We ran r2SCAN on TiBrCl3 (P1) (remark: doubtful: it includes the strain energy of another functional's geometry) and found that its mixing energy relative to TiCl$_{4}$ and TiBr$_{4}$ in the C2/c structure is 2.261 meV/atom.
We ran LDA on TiBr$_{3}$Cl (No. 5) (remark: doubtful: it includes the strain energy of another functional's geometry) and found that its mixing energy relative to TiCl$_{4}$ and TiBr$_{4}$ in the C2/c structure is 2.377 meV/atom.
We ran LDA on TiBr$_{2}$Cl$_{2}$ (No. 5) (remark: doubtful: it includes the strain energy of another functional's geometry) and found that its mixing energy relative to TiCl$_{4}$ and TiBr$_{4}$ in the C2/c structure is 3.266 meV/atom.